Calculated properties

| Crystal | Method | Ideal work of separation [J/m2] | Minimum interfacial distance [angstrom] | Interface dipole potential step ΔV [eV] |
|---|---|---|---|---|
| GaP(110) [F-43m] on a SiC2N4(110) [Pn-3m] substrate | r²SCAN+rVV10 | 0.248 | 1.81 | 0.347 |